First-principles data

Formula  Space group  Method  Result
silver gold cadmium antimonide (AgAuCd2Sb2)  R3m  SCAN  density of states within about 0.2 eV of the Fermi level 0.270 states/eV per atom
scandium lead bismuth oxide (ScPb2BiO6)  Amm2  PBEsol  formation energy -1.66 eV per atom